Compound & Case & Functional & Remark & Isotropic ¹⁷⁷Hf hyperfine coupling a [MHz] & Axial ¹⁷⁷Hf hyperfine coupling b (A∥ = a + 2b) [MHz] \\
\hline
baddeleyite-type hafnium oxide & Sc–Zr defect pair (Sc_Hf–Zr_Hf), charge +1, spin 1, about C1 symmetry, nucleus: Hf with 7 O at 2.04 to 2.24 Å, 2.16 Å from the atom with the most spin & DD-PBE0 on HSE06 geometries & the isotropic part lacks core polarization & -8.75 & -0.39 \\